Calculated properties

HSE06 predicts that NaAu3Zr2O6 (sodium gold zirconium oxide) (C2/m) has a theoretical direct gap Eg^dir of 3.03 eV and a theoretical band-gap energy (incl. SOC) of 2.81 eV.